Crystal  Space group  Theory  Remark  Formation enthalpy [eV/atom]
In3GaP3As  No. 25  DFT-HSE06  doubtful: it includes the strain energy of another functional's geometry  -0.36
MgBe3H4F4  No. 5  DFT-PBEsol  -  -1.62
stannite Ag2ZnSiSe4  -  MS2  doubtful: it includes the strain energy of another functional's geometry  -0.28
intermetallic TiMoCu6  No. 123  BLYP  doubtful: it includes the strain energy of another functional's geometry  0.19